Calculated properties

Task: estimate the LDA result for Ga3Te2S (P3m1, no. 156) (P3m1 order with 33% unlike pairs) (remark: doubtful: it includes the strain energy of another functional's geometry).
Answer: energy measured from that of the P-3m1 ordering with an unlike-pair fraction of 33% 0.222 meV atom⁻¹

Q: What does HSEsol give for Pb2GeSe3 (P-3m1, no. 164) (P-3m1 order with 17% unlike pairs) (remark: doubtful: it includes the strain energy of another functional's geometry)?
A: The energy measured from that of the P-3m1 ordering with an unlike-pair fraction of 33% is 2.805 meV atom⁻¹.

Task: estimate the GGA-PBE result for ZrTi2N3 (P-3m1, no. 164) (P3m1 order with 33% unlike pairs) (remark: doubtful: it includes the strain energy of another functional's geometry).
Answer: energy measured from that of the P-3m1 ordering with an unlike-pair fraction of 33% 0.022 meV atom⁻¹

Task: estimate the r²SCAN result for K2NaCl3 (P-3m1) (P-3m1 order with 17% unlike pairs) (remark: doubtful: it includes the strain energy of another functional's geometry).
Answer: energy measured from that of the P-3m1 ordering with an unlike-pair fraction of 33% -0.036 meV atom⁻¹

Q: What does GGA-PBEsol give for BaCa2F6 (P-3m1) (P3m1 order with 33% unlike pairs)?
A: The energy measured from that of the P-3m1 ordering with an unlike-pair fraction of 33% is 0.152 meV atom⁻¹.

Q: What does GGA-PBE give for BaSr2O3 (P-3m1, no. 164) (P3m1 order with 17% unlike pairs) (remark: doubtful: it includes the strain energy of another functional's geometry)?
A: The energy measured from that of the P-3m1 ordering with an unlike-pair fraction of 33% is -0.364 meV atom⁻¹.

Q: What does PET-OMAD-S (machine-learned potential) give for VHfTaC3 (P-3m1, no. 164) (P-3m1 order with 17% unlike pairs)?
A: The energy measured from that of the P-3m1 ordering with an unlike-pair fraction of 33% is 13.47 meV atom⁻¹.